Simulation summary

amorphous InGaZnO4 cooled from the melt at 270 K/ps, O atom (bonded to 1 In, 1 Ga and 2 Zn; 3.05 Å from the defect) at an O vacancy holding one H (charge +1; as H on metal; the missing O was bonded to 2 In and 2 Zn; nearest metals Zn at 2.0 Å, Zn at 2.0 Å, In at 2.1 Å, Zn at 3.2 Å and Ga at 3.3 Å) by HSE06 on r²SCAN geometries (remark: such values missed their lab check; a learned potential made the glass; includes a lasting rearrangement of the glass) -> ¹⁷O quadrupolar coupling constant C_Q -1.82 MHz
amorphous phase of In-Ga-Zn-O with 1:3:2 cation stoichiometry, O atom (of a hydroxyl; neighbours Ga at 1.89 Å (which has 4 O), Zn at 2.10 Å (4 O); H at 0.970 Å; 0.97 Å from the defect) at interstitial H (charge +1; as a hydroxyl; nearest metals Ga at 2.3 Å, Zn at 2.4 Å, Ga at 3.3 Å, Zn at 3.3 Å and Zn at 3.4 Å) by LAK on r²SCAN geometries (remark: such values missed their lab check; a learned potential made the glass; the sign means little, as η is near 1) -> ¹⁷O quadrupolar coupling constant C_Q -6.96 MHz, asymmetry parameter of the nuclear quadrupole interaction 0.94
amorphous In-Ga-Zn oxide (In:Ga:Zn = 2:1:1), O atom (bonded to 1 Ga and 2 Zn at 1.84 to 1.89 Å), defect-free, quenched sample 6 by LAK on r²SCAN geometries (remark: such values missed their lab check; a learned potential made the glass) -> ¹⁷O quadrupolar coupling constant C_Q 5.32 MHz
amorphous phase of In-Ga-Zn-O with 4:2:3 cation stoichiometry, O atom (bonded to 2 In, 1 Ga and 1 Zn; 3.09 Å from the defect) at an O vacancy (charge 0; the missing O was bonded to 1 In and 2 Ga; nearest metals Ga at 1.5 Å, In at 1.7 Å, Ga at 2.9 Å, In at 3.0 Å and Zn at 3.2 Å) by HSE06 on r²SCAN geometries (remark: such values missed their lab check; a learned potential made the glass; the sign means little, as η is near 1) -> ¹⁷O quadrupolar coupling constant C_Q 3.18 MHz